Simulation summary

Crystal & System & Functional & Remark & E(separated products) − E(separated reactants) [eV] \\
\hline
As_2O≡Ga• centre near the interface of Al$_{2}$O$_{3}$ on cation-terminated In$_{0.5}$Ga$_{0.5}$As(001) & 0.5 Å into the In0.5Ga0.5As from interface 2, the lower cation-terminated (001) face of In0.5Ga0.5As against Al2O3, total charge 0, reaction: Ga• + H2 → Ga-H + H & DFT-HSE06 & one path at one site in one model; not checked against measurements & 1.54 \\
SiO$_{2}$/Si$_{0.5}$Ge$_{0.5}$(001) strained to Si & Si dangling bond (backed by two Si and one Ge, a centre of the Pb family) near the interface, 0.9 Å into the Si0.5Ge0.5 from interface 1, total charge 0, reaction: Si• + H2 → Si-H + H & RPBE & one path at one site in one model; the same calculation in HSE06 missed its lab check & 1.35 \\
•Ge≡Si3 dangling-bond center close to the SiO$_{2}$/relaxed Si$_{0.75}$Ge$_{0.25}$(001) interface & 0.5 Å into the Si0.75Ge0.25 from interface 2, total charge 0, reaction: Ge• + H2 → Ge-H + H & HISS & one path at one site in one model; the same calculation in HSE06 missed its lab check & 1.16 \\
Ge dangling bond with two Ge and one Si back-bond near the SiO$_{2}$/Si$_{0.25}$Ge$_{0.75}$(001) interface, the Si$_{0.25}$Ge$_{0.75}$ relaxed & 0.5 Å into the Si0.25Ge0.75 from interface 2, total charge 0, reaction: Ge• + HF → Ge-F + H & RPBE & one path at one site in one model; not checked against measurements & 1.35 \\
a Si dangling bond (backed by two Si and one O) near the interface of HfO2/SiO2 on Si(001) & 0.5 Å into the Si from interface 4, the lower (001) face of Si against SiO2, total charge 0, reaction: Si-H + HF → Si-F + H2 & HISS & one path at one site in one model; not checked against measurements & -1.22 \\
a Ge dangling bond (backed by two Ge and one O) near the interface of SiO2 on Ge(001) & 0.6 Å into the Ge from interface 1, total charge 0, reaction: Ge• + HCl → Ge-Cl + H & r²SCAN+rVV10 & one path at one site in one model; an end point may not be fully relaxed; may include a change elsewhere in the stack; not checked against measurements & 1.53 \\
Si dangling bond back-bonded to two Si and one O near the HfO$_{2}$/Si(001) interface & 0.4 Å into the Si from interface 1, the upper (001) face of Si against HfO2, total charge 0, reaction: Si• + HCl → Si-Cl + H & DFT-HSE06 & one path at one site in one model; an end point may not be fully relaxed; not checked against measurements & 0.75 \\
silicon dangling bond backed by one germanium, one oxygen and one silicon atom near the interface of HfO$_{2}$/SiO$_{2}$ on Si$_{0.5}$Ge$_{0.5}$(001) strained to the silicon lattice & 0.4 Å into the Si0.5Ge0.5 from interface 4, the lower (001) face of Si0.5Ge0.5 against SiO2, total charge 0, reaction: Si• + H2 → Si-H + H & DFT-r2SCAN & one path at one site in one model; the same calculation in HSE06 missed its lab check & 1.02 \\
Si dangling bond back-bonded to two Si and one O near the Al$_{2}$O$_{3}$/Si(001) interface & 0.6 Å into the Si from interface 1, the upper (001) face of Si against Al2O3, total charge 0, reaction: Si-H + HCl → Si-Cl + H2 & DFT-HSE06 & one path at one site in one model; not checked against measurements & -0.02 \\
Si dangling bond with mixed back-bonding (two O, one Si) near SiO$_{2}$-covered Si(111) & 1.4 Å into the amorphous SiO2 from interface 1, total charge 0, reaction: Si• + HF → Si-F + H & RPBE & one path at one site in one model; not checked against measurements & -0.27 \\
•N≡Ga3 center near the Si$_{3}$N$_{4}$ interface with polar GaN surfaces & 0.9 Å into the GaN from interface 2, the N face, (000-1), of GaN against Si3N4, total charge 0, reaction: N• + H2 → N-H + H & r²SCAN+rVV10 & one path at one site in one model; not checked against measurements & 0.01 \\